Formula, Space group, Case, Functional, Remark, Result
a-Ta2O5 with 4.7 OH/nm², -, "reaction O-Ta(NtBu)(NEt2)2* + H2O → O-Ta(NtBu)(NEt2)(OH)* + HNEt2 (co-reactant's ligand exchange; following O-H* + Ta(NtBu)(NEt2)3 → O-Ta(NtBu)(NEt2)2* + HNEt2; the grafted Ta is bonded to one O of the surface), 1.27 nm² cell", HSE06-D3(BJ)//r²SCAN+rVV10, r2SCAN+rVV10 missed its lab check on barriers; one patch of a glass that a learned potential made; the starting surface has a lower form, "energy barrier measured from the adsorbed state 0.39 eV; ΔE‡ measured from the infinitely separated reactants -0.32 eV; reverse barrier from the adsorbed products 0.79 eV; overall reaction barrier, maximum energy rise from any state to a subsequent state, including product desorption 0.77 eV"
Se vacancy with added O near the interface of amorphous Al2O3 on monolayer WSe2, -, 1.6 Å into the monolayer WSe2 from interface 1, HSE06+D3(BJ), one site in one model; includes a wider rearrangement of the stack; not checked against measurements, "O binding energy at fixed charge state q = 0 (free-atom reference, positive = bound) 7.25 eV; O binding energy at fixed charge state q = -1 (free-atom reference, positive = bound) 6.61 eV; Eb (>0 bound, free O atom reference) with EF at the VBM of ML WSe2 7.25 eV; Eb relative to an isolated O atom (positive if bound), EF at midgap of monolayer WSe2 7.25 eV"
free-standing 1H-WSe2 monolayer with one top-face Se monovacancy and a single O atom on the sheet, -, where it lands from above, r²SCAN+rVV10, -, maximum guest harmonic frequency in the rigid-sheet approximation 516 cm^-1; harmonic frequency of the adsorbate's 2nd highest mode (frozen substrate) 489 cm^-1; 3rd largest harmonic wavenumber from the guest-only partial Hessian (sheet fixed) 480 cm^-1
bilayer of GaSe-type GaInTe2 (Te-Ga-In-Te from the bottom) with its upper layer shifted 5/6 of the cell's long diagonal from AbbA AccA stacking, -, "sites lettered from the bottom, anions in capitals, AbbA BaaB is at 1/3", r²SCAN+rVV10, not checked against measurements, "energy relative to AbbA BaaB stacking 57.84 meV per unit cell; vertical distance between the nearest atomic planes of adjacent layers 3.935 angstrom; Δφ (electrostatic potential in vacuum, above minus below) -219.5 mV"
pristine Ir(111), -, "band of the antisymmetric deformation of CH3 bonded to Al and Ir (the lower in wavenumber of 2 such; one mode per cell) at the reacting site before the step Cl* + AlMe2* → AlMe2Cl (earlier: AlMe2Cl monomer dissociates at its bond to Cl), 1.0 nm² cell", rev-vdW-DF2, such values missed their lab check in r2SCAN+rVV10, ν̃_harm 1370 cm^-1
2H-WSe2, P63/mmc, "N on Se's site next to N on Se's site, 2H polytype, at the measured lattice, charge 0, Cs symmetry, local vibrational mode: the 3rd highest of 8, shared by the defect's N and N", r²SCAN, -, fractional contribution of one of the defect's two nitrogen atoms to the kinetic energy of the mode 0.69; proportion of the vibrational mode's kinetic energy carried by the other atom of the defect's N pair 0.27; angle of the mode eigenvector to the crystallographic c axis at one of the defect's two nitrogen atoms 58 °
amorphous In-Ga oxide (In:Ga = 2:1), -, "O atom (of a hydroxyl; neighbours In at 2.17 Å (which has 6 O), In at 2.20 Å (6 O), In at 2.44 Å (6 O); H at 1.020 Å; 1.02 Å from the defect) at interstitial H (charge +1; as a hydroxyl; nearest metals In at 2.5 Å, In at 2.6 Å, In at 2.8 Å, Ga at 2.8 Å and In at 3.1 Å), 1 eV broadening, energy scale calibrated to ZnO's measured peak", LAK with a full core hole on r²SCAN geometries, such values missed their lab check; a learned potential made the glass, "E_onset (O K-edge, σ = 0.25 Mb) 533.16 eV; O K-edge XAS intensity-weighted average energy (IWAE, 528–548 eV) 539.23 eV; photon energy of the 1st of 2 absorption maxima at the oxygen K edge 534.8 eV; O K-edge NEXAFS peak energy (2nd peak out of 2) 539.8 eV"
α-cristobalite SiO2(101) with 4.9 Q3 silanols (single Si-OH) per nm², -, "reaction O-Fe(C5H5)* + HCOOH → O-Fe(O2CH)* + CpH (co-reactant's ligand exchange; following O-H* + FeCp2 → O-Fe(C5H5)* + CpH; the grafted Fe is bonded to one O and one OH of the surface), 1.63 nm² cell", transition-state theory on rev-vdW-DF2//r²SCAN+rVV10, r2SCAN+rVV10 missed its lab check on barriers; the products lie above the transition state, "log rate (base 10, s⁻¹ per free site) with the gas at 1 Torr as the initial state, at 400 °C 4.6; log10 k_ads→TS (k in s⁻¹) at 100 °C 10.7; log10 k_ads→TS (k in s⁻¹) at 200 °C 11.1; log10 k_ads→TS (k in s⁻¹) at 300 °C 11.4; log10 k_ads→TS (k in s⁻¹) at 400 °C 11.7"